Computed values

CsNa2As in Pmmn, neutral point defect V(Na), 32-atom cell, μi = μi(pure element) by HSE06 (remark: doubtful: it includes the strain energy of another functional's geometry) => E_form 1.29 eV
BaH2O7Br2 in C2/c, neutral point defect O(i), 24-atom cell, μi = μi(pure element) by r²SCAN => E_form 1.10 eV
YHSe2, neutral Se vacancy (3-fold site) in a sheet, 32-atom cell, from the pure elements by r2SCAN+D3(BJ)-ATM => E_form 1.46 eV
Sr2In2Al in C2/m, neutral point defect H(i), 30-atom cell, μi = μi(pure element) by PET-MAD-S 1.6 (machine-learned potential) => E_form -0.26 eV
Sn2Ge2SSe7 in P3m1, neutral point defect Ge(Se) (site 1 of 7), 36-atom cell, μi = μi(pure element) by r2SCAN+D3(BJ) (remark: doubtful: a label or description may not fit the structure that was computed) => E_form 0.95 eV
TaW6Al in P4/mmm, neutral point defect W(Ta), 32-atom cell, μi = μi(pure element) by HSE06 (remark: doubtful: it includes the strain energy of another functional's geometry) => E_form 0.19 eV
Ta3Ge2 in P4/mbm, neutral point defect C(i), 30-atom host supercell, Ge-rich regime by HSE06 (remark: doubtful: it includes the strain energy of another functional's geometry) => E_form 0.94 eV
Ca2RuAgO6 in R3, neutral point defect V(Ru), 40-atom cell, μi = μi(pure element) by MS1 (remark: doubtful: it includes the strain energy of another functional's geometry) => E_form 6.33 eV
Sn2Ge6SeTe7 in P1, neutral point defect Sn(i), 32-atom cell, μi = μi(pure element) by PBEsol => E_form 1.93 eV
HfI3 in P-31m, neutral point defect I(i), 24-atom host supercell, I-rich regime by HSE06+D3(BJ) (remark: doubtful: it includes the strain energy of another functional's geometry) => E_form 0.04 eV
Cs3AuO in P63/mmc, neutral O interstitial, 30-atom cell, from the pure elements by TM (remark: doubtful: it includes the strain energy of another functional's geometry) => E_form -0.96 eV
SrCa2YPt in P4/mmm, neutral point defect V(Sr), 30-atom cell, μi = μi(pure element) by PET-OMAD-S (machine-learned potential) => E_form 0.85 eV
InAl3P3As in C2, neutral point defect V(Al) (next to 1 As and 3 P), 48-atom cell, μi = μi(pure element) by vdW-DF-cx (remark: doubtful: it includes the strain energy of another functional's geometry) => E_form 3.08 eV
La2NbO5 in I4/m, neutral F interstitial, 32-atom cell, from the pure elements by N12 (remark: doubtful: it includes the strain energy of another functional's geometry) => E_form -1.69 eV
ordered Sn0.0625Ge0.875Si0.0625 in R3m, neutral point defect V(Ge) (site 4 of 14), 48-atom cell, μi = μi(pure element) by r²SCAN (remark: doubtful: a label or description may not fit the structure that was computed) => E_form 2.53 eV
BaInAuGe2 in I4mm, neutral point defect V(Au), 25-atom cell, μi = μi(pure element) by r2SCAN+SOC (remark: doubtful: it includes the strain energy of another functional's geometry) => E_form 1.87 eV